DFT results

[PET-MAD-S 1.6 (machine-learned potential)] PbGe2Te3 (P-3m1), under biaxial strain of +0.5% in the (0001) plane: volume = 29.6 Å³ per atom